## a-As17Se83
r2SCAN+rVV10 results
remark: a learned potential made the glass; this method failed its lab check; its conductivities tend to be low
thermal conductivity at 100 K from Allen-Feldman theory: 0.130 W/m-K
thermal conductivity at 150 K from Allen-Feldman theory: 0.137 W/m-K
thermal conductivity at 200 K from Allen-Feldman theory: 0.140 W/m-K
thermal conductivity at 250 K from Allen-Feldman theory: 0.141 W/m-K
thermal conductivity at 400 K from Allen-Feldman theory: 0.143 W/m-K
thermal conductivity at 500 K from Allen-Feldman theory: 0.143 W/m-K